DFT results

tin tungstate (SnWO4) (I4_1md) / PBE (remark: doubtful: the cell and its end members may not have kept one structure) / mixing energy relative to SnO2 and WO2 in the P42/mnm structure: 59.87 meV/atom